First-principles data

WNi4 (space group I4/m), (001) surface, 5.3 Å film by PBE -> DOS within ~0.2 eV of EF 1.105 states/eV per atom
Mo (space group Im-3m) by LDA -> DOS within ~0.2 eV of EF 0.600 states/eV per atom, mean Fermi speed 8.194 10⁵ m/s